Computed values

Q: What does DFT-r2SCAN give for CrB in contact with InP(001)?
A: The interface energy is 1.64 J/m².

Q: What does r²SCAN with HSE06 band edges give for PdGa5 in contact with AlN(000-1) (remark: this method failed its lab check)?
A: The electron barrier is 2.86 eV and the hole barrier is 2.75 eV.

Task: estimate the r²SCAN+rVV10 result for a film of Fm-3m Na2O(110) on P-4m2 CdZnTe2(100) [zincblende (110)].
Answer: work of separation 0.63 J/m², shortest distance across 1.87 Å and interface dipole -1.82 eV

Task: estimate the r²SCAN+rVV10 result for a film of P21/c Ba3As14(001) on I-42m Zr3GeO8(001).
Answer: work of separation 0.16 J/m², shortest distance across 1.87 Å and interface dipole 0.56 eV

Q: What does r²SCAN+rVV10 give for a film of Fd-3m ZnAl2S4(111) on Pnma MoO3(100)?
A: The work of separation is 0.71 J/m², the shortest distance across is 1.82 Å and the interface dipole is -1.19 eV.

Q: What does dielectric-dependent PBE0 give for Sc0.9Si0.1O1.55/4H-SiC (remark: a learned potential made the glass)?
A: The calculated insulator gap is 6.165 eV.

Task: estimate the DFT-r2SCAN result for RhAs in contact with 3C-SiC(110).
Answer: interface energy 0.98 J/m²

Task: estimate the DFT-r2SCAN result for largely disordered BeRu on amorphous ZrO2 with 4.5 O/nm² between them (remark: a learned potential made the glass; this method failed its lab check).
Answer: effective work function 4.284 eV

Task: estimate the DFT-r2SCAN result for NbIr in contact with α-Ga2O3(0001).
Answer: interface energy 0.86 J/m²

Q: What does r²SCAN with HSE06 band edges give for CoIn2 in contact with AlN(0001) (remark: this method failed its lab check)?
A: The electron barrier is 1.97 eV and the hole barrier is 3.63 eV.

Q: What does r²SCAN+rVV10 give for a film of P-4m2 InGaP2(100) [zincblende (110)] on F-43m GaP(110)?
A: The work of separation is 2.02 J/m², the shortest distance across is 2.33 Å and the interface dipole is 0.12 eV.

Task: estimate the HSE06 + spin-orbit coupling result for the interface of InP with ZnSeTe (Te content 62.5%) on InP(110) (remark: this method failed a lab check: barrier for electrons).
Answer: electron barrier from the first layer into the second 0.642 eV

Task: estimate the r²SCAN+rVV10 result for a film of R-3m SnSb2Te4(0001) on Fm-3m GeTe(111).
Answer: work of separation 0.49 J/m², shortest distance across 3.14 Å and interface dipole -0.13 eV

Task: estimate the r²SCAN+rVV10 with HSE06 band edges result for a P-3m1 Pr2O2Se(0001)/Cmcm Al2TiO5(010) stack (remark: 4f levels left out).
Answer: valence offset (film less substrate) 2.70 eV and conduction offset (film less substrate) 0.98 eV

Task: estimate the r²SCAN+rVV10 result for Fdd2 Au2O3(010) on I-4 InPS4(100).
Answer: work of separation 1.26 J/m², shortest distance across 1.60 Å and interface dipole 0.15 eV

Task: estimate the r²SCAN+rVV10 with HSE06 band edges result for the CuAlO2(01−12)–CuZn(110) interface.
Answer: electron barrier 1.92 eV